According to DFT-PBEsol, monoclinic NbCo (No. 10) has a calculated E_gap of 0.00 eV.
According to OFR2, HgZnSe2 (P63mc) (remark: doubtful: it includes the strain energy of another functional's geometry) has a formation energy of -0.45 eV per atom.
According to Stillinger-Weber (force field), Hg4S3Te (Amm2) has a mean atomic volume of 27.0 Å³/atom.
According to PET-OMat-S (machine-learned potential), rhombohedral Y2Ga2AlN5 (No. 166) has a G_Hill of 74.66 GPa, a modulus of elasticity (Hill average) of 195.5 GPa, a stiffness matrix element C11 of 309.1 GPa, a stiffness matrix element C12 of 122.7 GPa, a stiffness matrix element C13 of 76.85 GPa and a stiffness matrix element C33 of 368.2 GPa.
According to DFT-PBEsol, hexagonal LiMgP (No. 186) (remark: without LO-TO splitting) has a maximum zone-center phonon frequency (no LO-TO splitting) of 361 cm-1.
According to EAM (force field), orthorhombic Ta3WNi2 (No. 42) has a transverse elastic wave velocity in the polycrystal of 2.166 km s⁻¹ and a θD from elastic constants of 293.1 K.
At the DFT-PBEsol level, tetragonal Sr3Lu2O5Te (No. 123) shows a θD from elastic constants of 291.1 K.
At the DFT-PBEsol level, NaLi2Sb (Fm-3m) (remark: doubtful; without LO-TO splitting) shows a maximum zone-center phonon frequency (no LO-TO splitting) of 299 cm-1.
According to r²SCAN+SOC, Sn2Si (C2/m) has a mean atomic volume of 29.4 Å³/atom.
According to HISS+SOC, WTiC2 (R-3m) has a mean density of states in a window of roughly ±0.2 eV centred on EF of 0.221 states/eV per atom and a mean carrier speed at the Fermi energy of 7.906 10⁵ m/s.
At the DFT-HSE06 level, cubic Rb2LiAlF6 (No. 225) shows a formation energy of -3.30 eV per atom.
At the MS-B86bl level, rhombohedral Pd3Te2 (No. 155) shows a mean atomic volume of 21.1 Å³/atom.